Simulation summary

formula, symmetry, method, result
ZnVSF5, P-1, r2SCAN+U, mean atomic volume 19.6 Å³/atom
LaTaGe3, P63/mmc, DFT (r2SCAN), reflectance at a wavelength of 450 nm 51 %; reflectance at a wavelength of 550 nm 53 %; reflectance at a wavelength of 633 nm 53 %; reflectance at a wavelength of 650 nm 53 %
Eu2PdAuIn4, Amm2, DFT (r2SCAN), ρλ along the worst axis 21.4 ×10⁻¹⁶ Ω m²; spin polarization P of the electric current -23 %
Ag2AuAsSe4, I-4, r2SCAN+rVV10, mean net atomic charge of Ag from Bader analysis 0.34 e; mean net atomic charge of Au from Bader analysis 0.05 e; mean net atomic charge of As from Bader analysis 0.62 e; mean net atomic charge of Se from Bader analysis -0.34 e
LiCd2InS4, I-42m, DFT (r2SCAN), VB1–VB2 splitting 0.00 eV
Sc13In2, P-1, DFT (r2SCAN), interstitial electron count per f.u. 0.79
Cs2YbBr2F2, I4/mmm, hybrid DFT (HSE06), theoretical minimum direct band gap 2.91 eV; theoretical band-gap energy (incl. SOC) 2.26 eV; theoretical direct band gap with SOC 2.26 eV
CoPdSe4, P2/m, r2SCAN+rVV10, reflectance at a wavelength of 450 nm 56 %; reflectance at a wavelength of 550 nm 57 %; reflectance at a wavelength of 633 nm 56 %; reflectance at a wavelength of 650 nm 57 %